Relaxed structures from a DFT study of Mo3Si (Pm-3n); Cr3Si-type structure, in shear on (011) along [100]

They can include metastable forms, forms that only their symmetry keeps from distorting, and reference structures, such as a clean host or a free molecule. Many lattices were held, and may come from another functional.

The crystal (Mo3Si), relaxed in r2SCAN with its shear strain held at 1.4% and its other strains free:
{"group": "C2/c", "cell": {"a": 6.909, "b": 6.908, "c": 4.885, "beta": 90.8}, "sites": [["Mo", "4e", 0, 0.4998, 0.25], ["Mo", "8f", 0.125, 0.125, 0.0002], ["Si", "4d", 0.25, 0.25, 0.5]]}

The crystal (Mo3Si), relaxed in r2SCAN with its shear strain held at 3.5% and its other strains free:
{"group": "C2/c", "cell": {"a": 6.915, "b": 6.907, "c": 4.886, "beta": 92.0}, "sites": [["Mo", "4e", 0, 0.4994, 0.25], ["Mo", "8f", 0.125, 0.125, 0.0006], ["Si", "4d", 0.25, 0.25, 0.5]]}

The crystal (Mo3Si), relaxed in r2SCAN with its shear strain held at 7% and its other strains free:
{"group": "C2/c", "cell": {"a": 6.936, "b": 6.902, "c": 4.89, "beta": 94.0}, "sites": [["Mo", "4e", 0, 0.4989, 0.25], ["Mo", "8f", 0.1251, 0.1251, 0.0011], ["Si", "4d", 0.25, 0.25, 0.5]]}

The crystal (Mo3Si), relaxed in r2SCAN with its shear strain held at 10.5% and its other strains free:
{"group": "C2/c", "cell": {"a": 6.972, "b": 6.895, "c": 4.895, "beta": 95.97}, "sites": [["Mo", "4e", 0, 0.4985, 0.25], ["Mo", "8f", 0.1252, 0.1252, 0.0015], ["Si", "4d", 0.25, 0.25, 0.5]]}

The crystal (Mo3Si), relaxed in r2SCAN with its shear strain held at 14% and its other strains free:
{"group": "C2/c", "cell": {"a": 7.023, "b": 6.887, "c": 4.902, "beta": 97.91}, "sites": [["Mo", "4e", 0, 0.4981, 0.25], ["Mo", "8f", 0.1253, 0.1253, 0.002], ["Si", "4d", 0.25, 0.25, 0.5]]}

The crystal (Mo3Si), relaxed in r2SCAN with its shear strain held at 17.5% and its other strains free:
{"group": "C2/c", "cell": {"a": 7.087, "b": 6.878, "c": 4.91, "beta": 99.82}, "sites": [["Mo", "4e", 0, 0.4975, 0.75], ["Mo", "8f", 0.1254, 0.1255, 0.5026], ["Si", "4c", 0.25, 0.25, 0]]}

The crystal (Mo3Si), relaxed in r2SCAN with its shear strain held at 21% and its other strains free:
{"group": "C2/c", "cell": {"a": 7.162, "b": 6.868, "c": 4.922, "beta": 101.69}, "sites": [["Mo", "4e", 0, 0.4969, 0.75], ["Mo", "8f", 0.1254, 0.1256, 0.5033], ["Si", "4c", 0.25, 0.25, 0]]}

The crystal (Mo3Si), relaxed in r2SCAN with its shear strain held at 24.5% and its other strains free:
{"group": "C2/c", "cell": {"a": 7.249, "b": 6.854, "c": 4.937, "beta": 103.5}, "sites": [["Mo", "4e", 0, 0.4965, 0.75], ["Mo", "8f", 0.1253, 0.1259, 0.504], ["Si", "4c", 0.25, 0.25, 0]]}

The crystal (Mo3Si), relaxed in r2SCAN with its shear strain held at 28% and its other strains free:
{"group": "C2/c", "cell": {"a": 7.35, "b": 6.834, "c": 4.953, "beta": 105.26}, "sites": [["Mo", "4e", 0, 0.4967, 0.25], ["Mo", "8f", 0.1249, 0.1263, 0.0048], ["Si", "4d", 0.25, 0.25, 0.5]]}

The crystal (Mo3Si), relaxed in r2SCAN with its shear strain held at 31.5% and its other strains free:
{"group": "C2/c", "cell": {"a": 7.475, "b": 6.803, "c": 4.969, "beta": 106.92}, "sites": [["Mo", "4e", 0, 0.4976, 0.25], ["Mo", "8f", 0.1241, 0.1268, 0.0057], ["Si", "4d", 0.25, 0.25, 0.5]]}

The crystal (Mo3Si), relaxed in r2SCAN with its shear strain held at 35% and its other strains free:
{"group": "C2/c", "cell": {"a": 7.628, "b": 6.754, "c": 4.987, "beta": 108.48}, "sites": [["Mo", "4e", 0, 0.4997, 0.25], ["Mo", "8f", 0.1224, 0.1274, 0.007], ["Si", "4d", 0.25, 0.25, 0.5]]}

The crystal (Mo3Si), relaxed in r2SCAN with its shear strain held at 29.68% and its other strains free:
{"group": "C2/c", "cell": {"a": 7.412, "b": 6.817, "c": 4.959, "beta": 106.06}, "sites": [["Mo", "4e", 0, 0.4972, 0.25], ["Mo", "8f", 0.1243, 0.1265, 0.0053], ["Si", "4d", 0.25, 0.25, 0.5]]}

The crystal (Mo3Si), relaxed in PBEsol with its shear strain held at 1.4% and its other strains free:
{"group": "C2/c", "cell": {"a": 6.878, "b": 6.877, "c": 4.863, "beta": 90.8}, "sites": [["Mo", "4e", 0, 0.4998, 0.75], ["Mo", "8f", 0.125, 0.125, 0.5002], ["Si", "4c", 0.25, 0.25, 0]]}

The crystal (Mo3Si), relaxed in PBEsol with its shear strain held at 3.5% and its other strains free:
{"group": "C2/c", "cell": {"a": 6.884, "b": 6.875, "c": 4.864, "beta": 92.0}, "sites": [["Mo", "4e", 0, 0.4994, 0.75], ["Mo", "8f", 0.125, 0.125, 0.5006], ["Si", "4c", 0.25, 0.25, 0]]}

The crystal (Mo3Si), relaxed in PBEsol with its shear strain held at 7% and its other strains free:
{"group": "C2/c", "cell": {"a": 6.905, "b": 6.87, "c": 4.868, "beta": 94.0}, "sites": [["Mo", "4e", 0, 0.4989, 0.25], ["Mo", "8f", 0.1251, 0.1251, 0.0011], ["Si", "4d", 0.25, 0.25, 0.5]]}

The crystal (Mo3Si), relaxed in PBEsol with its shear strain held at 10.5% and its other strains free:
{"group": "C2/c", "cell": {"a": 6.941, "b": 6.863, "c": 4.873, "beta": 95.97}, "sites": [["Mo", "4e", 0, 0.4985, 0.75], ["Mo", "8f", 0.1252, 0.1251, 0.5015], ["Si", "4c", 0.25, 0.25, 0]]}

The crystal (Mo3Si), relaxed in PBEsol with its shear strain held at 14% and its other strains free:
{"group": "C2/c", "cell": {"a": 6.993, "b": 6.854, "c": 4.879, "beta": 97.91}, "sites": [["Mo", "4e", 0, 0.498, 0.75], ["Mo", "8f", 0.1253, 0.1252, 0.502], ["Si", "4c", 0.25, 0.25, 0]]}

The crystal (Mo3Si), relaxed in PBEsol with its shear strain held at 17.5% and its other strains free:
{"group": "C2/c", "cell": {"a": 7.057, "b": 6.843, "c": 4.888, "beta": 99.82}, "sites": [["Mo", "4e", 0, 0.4975, 0.25], ["Mo", "8f", 0.1253, 0.1254, 0.0026], ["Si", "4d", 0.25, 0.25, 0.5]]}

The crystal (Mo3Si), relaxed in PBEsol with its shear strain held at 21% and its other strains free:
{"group": "C2/c", "cell": {"a": 7.133, "b": 6.83, "c": 4.9, "beta": 101.68}, "sites": [["Mo", "4e", 0, 0.497, 0.25], ["Mo", "8f", 0.1253, 0.1256, 0.0033], ["Si", "4d", 0.25, 0.25, 0.5]]}

The crystal (Mo3Si), relaxed in PBEsol with its shear strain held at 24.5% and its other strains free:
{"group": "C2/c", "cell": {"a": 7.219, "b": 6.813, "c": 4.916, "beta": 103.5}, "sites": [["Mo", "4e", 0, 0.4968, 0.75], ["Mo", "8f", 0.1251, 0.1259, 0.504], ["Si", "4c", 0.25, 0.25, 0]]}

The crystal (Mo3Si), relaxed in PBEsol with its shear strain held at 31.5% and its other strains free:
{"group": "C2/c", "cell": {"a": 7.463, "b": 6.746, "c": 4.945, "beta": 106.87}, "sites": [["Mo", "4e", 0, 0.4983, 0.75], ["Mo", "8f", 0.1237, 0.1267, 0.5057], ["Si", "4c", 0.25, 0.25, 0]]}

The crystal (Mo3Si), relaxed in PBEsol with its shear strain held at 35% and its other strains free:
{"group": "C2/c", "cell": {"a": 7.614, "b": 6.697, "c": 4.962, "beta": 108.43}, "sites": [["Mo", "4e", 0, 0.4998, 0.75], ["Mo", "8f", 0.1226, 0.1272, 0.0064], ["Si", "4d", 0.25, 0.25, 0.5]]}

The crystal (Mo3Si), relaxed in PBEsol with its shear strain held at 28% and its other strains free:
{"group": "C2/c", "cell": {"a": 7.332, "b": 6.784, "c": 4.93, "beta": 105.23}, "sites": [["Mo", "4e", 0, 0.4973, 0.75], ["Mo", "8f", 0.1245, 0.1263, 0.5048], ["Si", "4c", 0.25, 0.25, 0]]}

The crystal (Mo3Si), relaxed in RPBE with its shear strain held at 1.4% and its other strains free:
{"group": "C2/c", "cell": {"a": 6.97, "b": 6.968, "c": 4.928, "beta": 90.8}, "sites": [["Mo", "4e", 0, 0.4998, 0.25], ["Mo", "8f", 0.125, 0.125, 0.0002], ["Si", "4d", 0.25, 0.25, 0.5]]}

The crystal (Mo3Si), relaxed in RPBE with its shear strain held at 3.5% and its other strains free:
{"group": "C2/c", "cell": {"a": 6.975, "b": 6.967, "c": 4.929, "beta": 92.0}, "sites": [["Mo", "4e", 0, 0.4994, 0.25], ["Mo", "8f", 0.125, 0.125, 0.0006], ["Si", "4d", 0.25, 0.25, 0.5]]}

The crystal (Mo3Si), relaxed in RPBE with its shear strain held at 7% and its other strains free:
{"group": "C2/c", "cell": {"a": 6.998, "b": 6.962, "c": 4.933, "beta": 94.0}, "sites": [["Mo", "4e", 0, 0.4988, 0.75], ["Mo", "8f", 0.1251, 0.1251, 0.5012], ["Si", "4c", 0.25, 0.25, 0]]}

The crystal (Mo3Si), relaxed in RPBE with its shear strain held at 10.5% and its other strains free:
{"group": "C2/c", "cell": {"a": 7.035, "b": 6.955, "c": 4.938, "beta": 95.97}, "sites": [["Mo", "4e", 0, 0.4983, 0.25], ["Mo", "8f", 0.1252, 0.1252, 0.0017], ["Si", "4d", 0.25, 0.25, 0.5]]}

The crystal (Mo3Si), relaxed in RPBE with its shear strain held at 14% and its other strains free:
{"group": "C2/c", "cell": {"a": 7.087, "b": 6.946, "c": 4.946, "beta": 97.91}, "sites": [["Mo", "4e", 0, 0.4978, 0.25], ["Mo", "8f", 0.1253, 0.1253, 0.0023], ["Si", "4d", 0.25, 0.25, 0.5]]}

The crystal (Mo3Si), relaxed in RPBE with its shear strain held at 17.5% and its other strains free:
{"group": "C2/c", "cell": {"a": 7.152, "b": 6.936, "c": 4.955, "beta": 99.82}, "sites": [["Mo", "4e", 0, 0.4972, 0.25], ["Mo", "8f", 0.1253, 0.1254, 0.003], ["Si", "4d", 0.25, 0.25, 0.5]]}

The crystal (Mo3Si), relaxed in RPBE with its shear strain held at 21% and its other strains free:
{"group": "C2/c", "cell": {"a": 7.23, "b": 6.924, "c": 4.968, "beta": 101.68}, "sites": [["Mo", "4e", 0, 0.4966, 0.25], ["Mo", "8f", 0.1253, 0.1256, 0.0037], ["Si", "4d", 0.25, 0.25, 0.5]]}

The crystal (Mo3Si), relaxed in RPBE with its shear strain held at 24.5% and its other strains free:
{"group": "C2/c", "cell": {"a": 7.319, "b": 6.907, "c": 4.984, "beta": 103.49}, "sites": [["Mo", "4e", 0, 0.4963, 0.25], ["Mo", "8f", 0.1251, 0.1259, 0.0043], ["Si", "4d", 0.25, 0.25, 0.5]]}

The crystal (Mo3Si), relaxed in RPBE with its shear strain held at 31.5% and its other strains free:
{"group": "C2/c", "cell": {"a": 7.57, "b": 6.839, "c": 5.014, "beta": 106.86}, "sites": [["Mo", "4e", 0, 0.498, 0.25], ["Mo", "8f", 0.1236, 0.1268, 0.0061], ["Si", "4d", 0.25, 0.25, 0.5]]}

The crystal (Mo3Si), relaxed in RPBE with its shear strain held at 35% and its other strains free:
{"group": "C2/c", "cell": {"a": 7.72, "b": 6.794, "c": 5.031, "beta": 108.42}, "sites": [["Mo", "4e", 0, 0.4996, 0.25], ["Mo", "8f", 0.1223, 0.1273, 0.007], ["Si", "4d", 0.25, 0.25, 0.5]]}

The crystal (Mo3Si), relaxed in RPBE with its shear strain held at 28% and its other strains free:
{"group": "C2/c", "cell": {"a": 7.433, "b": 6.878, "c": 4.999, "beta": 105.22}, "sites": [["Mo", "4e", 0, 0.4968, 0.25], ["Mo", "8f", 0.1245, 0.1263, 0.0052], ["Si", "4d", 0.25, 0.25, 0.5]]}
